First-principles data

1. diamond cubic Si (Fd-3m), Zn on Si's site next to interstitial F, charge +1, spin 1, about Cs symmetry, nucleus: Si with 3 Si at 2.32 to 2.34 Å and 1 Zn at 2.44 Å, with the most spin: HSE06 (remark: the ground state is unsure; not fully relaxed; sensitive to the k-mesh; the isotropic part lacks core polarization) isotropic ²⁹Si hyperfine coupling a -23.5 MHz, axial ²⁹Si hyperfine coupling b (A∥ = a + 2b) -17.6 MHz
2. 4H-SiC, In_Si, 4H polytype, charge 0, spin 1/2, on the hexagonal site of Si, about C1 symmetry, nucleus: Si with 4 C at 1.86 to 1.89 Å, 5.01 Å from the atom with the most spin: DD-PBE0 on HSE06 geometries (remark: rough, as it's sensitive to the k-mesh; the isotropic part lacks core polarization) isotropic ²⁹Si hyperfine coupling a 16.6 MHz, axial ²⁹Si hyperfine coupling b (A∥ = a + 2b) -2.70 MHz
3. beta-Si3N4 (P63/m), Au_i, charge 0, spin 1/2, about C3h symmetry, nucleus: Si with 4 N at 1.73 to 1.74 Å, 3.96 Å from the atom with the most spin, mean of 6 alike: r²SCAN on HSE06 geometries (remark: the isotropic part lacks core polarization) isotropic ²⁹Si hyperfine coupling a 0.34 MHz, axial ²⁹Si hyperfine coupling b (A∥ = a + 2b) -0.26 MHz
4. quartz (SiO2) (P3221), Re_Si, charge -1, spin 2, about C2 symmetry, nucleus: Si with 4 O at 1.58 to 1.63 Å, 3.18 Å from the atom with the most spin, mean of 2 alike: DD-PBE0 on HSE06 geometries (remark: the ground state is unsure; the isotropic part lacks core polarization) isotropic ²⁹Si hyperfine coupling a -5.38 MHz, axial ²⁹Si hyperfine coupling b (A∥ = a + 2b) -0.69 MHz